Computed values

| Formula | Symmetry | Method | Formation energy [eV/atom] |
|---|---|---|---|
| C14H10CdN2O5 | P2/c | r2SCAN+rVV10 | -0.3 |